At the r2SCAN+rVV10 level, the band of the antisymmetric Si-C stretch of CH3 bonded to Si (mixed with the motion of the slab's own bonds; rock of CH3 bonded to Si; 2 modes per cell) at the reacting site before the step O-SiMe3* + HfCl4 → O-HfCl3* + SiMe3Cl (earlier: SiMe3(NMe2) binds at O-H and loses NMe2 as HNMe2) on hydroxylated α-cristobalite SiO2(101) (single silanols, 4.9 OH/nm²) (1.6 nm² cell) (remark: such values missed their lab check in r2SCAN+rVV10; less sure, as it couples to atoms that were held) shows a harmonic vibrational frequency of the band's lowest mode of 688 cm^-1 and a harmonic wavenumber of the highest mode in the band of 692 cm^-1.